Calculated properties

* low-density a-InGaZnO4 model with ρ = 5.24 g·cm⁻³, In atom (bonded to 5 O; 3.53 Å from the defect) at an O vacancy holding one H (charge +1; as H on metal; the missing O was bonded to 1 In, 1 Ga and 1 Zn; nearest metals Zn at 1.8 Å, In at 2.0 Å, Ga at 2.8 Å, Zn at 3.0 Å and Zn at 3.3 Å): LAK on r2SCAN geometries (remark: such values missed their lab check, which had only other elements; a learned potential made the glass; the structure isn't a minimum in HSE06) ¹¹⁵In nuclear quadrupole coupling constant (C_Q) -135 MHz